Computed values

LDA (VWN) run on NaCaBi in F-43m, No. 216 finished: effective mass of electrons = 0.11 m_e
HSE06 hybrid DFT run on BaSrBiF in P4/nmm finished: calculated smallest direct gap = 1.334 eV, hole effective mass (harmonic mean over directions) = 0.629 m_e